hydroxyl-terminated α-Al2O3(0001) at a bridging OH coverage of 15.3 nm⁻², Al atom (in CH2Al; bonded to C, and to 3 O of the surface) of the adsorbed product of the step O-AlMe2* → O-Al(CH2)* + CH4 (earlier: AlMe3 monomer binds at O-H and loses Me as CH4), adsorbate coverage of 0.73 per nm² / r2SCAN ΔSCF on r2SCAN+rVV10 geometries (remark: not checked against measurements; the product may have lower forms) / Al 2p3/2 core-level shift vs. Al bonded to 3 C in gas-phase Al(CH3)3: -2.68 eV / initial-state part of the Al 2p3/2 shift relative to Al bonded to 3 C in gaseous AlMe3: -1.52 eV / core-hole screening contribution to the Al 2p3/2 BE shift, referenced to Al bonded to 3 C in gaseous Al(CH3)3: -1.16 eV